the (001) ZnMgSi₂As₄ surface (space group No. 82) (terminated by half a plane of As over ZnSi, from the bulk band edges) was studied in hybrid DFT (HSE06), where its VBM depth below vacuum equals 5.76 eV.
Within hybrid DFT (HSE06), the (0001) surface of berndtite (SnS₂) (space group No. 164) (terminated by S over Sn, from the bulk band edges) is found to have a VBM depth below vacuum of 7.32 eV. Experimentally, SnS2 (P-3m1) has an ionisation energy of 6.54 eV.
The (001) surface of β-Li2TiO3 (space group C2/c) (ending in half a plane of Li over 3 O, from the bulk band edges) was studied in hybrid DFT (HSE06), where its VBM depth below vacuum equals 5.01 eV.
Within r2SCAN+rVV10, the (112̄0) ordered CdSe₀.₂₅S₀.₇₅ surface (space group No. 160) (terminated by Cd₄SeS₃ over Cd₄SeS₃, from the bulk band edges) is found to have a VBM depth below vacuum of 6.03 eV.
the (110) HgAg₂SiS₄ surface (space group No. 31) (terminated by Hg over S, from the bulk band edges) was studied in hybrid DFT (HSE06), where its VBM depth below vacuum equals 5.99 eV.
Within r2SCAN+rVV10, the (101̄) CrO₂F₂ surface (space group No. 14) (terminated by O over F, from the bulk band edges) is found to have a VBM depth below vacuum of 9.19 eV.
the (101̄0) NdCl₃O₁₂ surface (space group No. 176) (terminated by half a plane of O over half a plane of O and Cl, from the bulk band edges) was studied in DFT (r2SCAN) (remark: 4f levels left out), where its VBM depth below vacuum equals 9.29 eV.
Within DFT (r2SCAN), the (101) surface of Ba4Zr3TiO12 (space group P4/mmm) (ending in half a plane of BaO over ZrO2 and BaO, from the bulk band edges) is found to have a VBM depth below vacuum of 4.55 eV.
Within hybrid DFT (HSE06), the (100) BeCd₃Se₄ surface (space group No. 215) (terminated by half a plane of Cd over 2 Se, from the bulk band edges) is found to have a VBM depth below vacuum of 5.88 eV.
The (100) surface of CsSbS2 (space group P21/c) (ending in Cs over S, from the bulk band edges) was studied in hybrid DFT (HSE06), where its VBM depth below vacuum equals 4.56 eV.
Within DFT (r2SCAN), the (101̄1) Sc₂C₃N₆ surface (space group No. 167) (terminated by CN₂ over N, from the bulk band edges) is found to have a VBM depth below vacuum of 7.36 eV.
The (100) surface of Ba2BiAlS5 (space group Cmc21) (ending in Ba2BiAlS5 over Ba2BiAlS5, from the bulk band edges) was studied in r2SCAN+rVV10, where its VBM depth below vacuum equals 5.03 eV.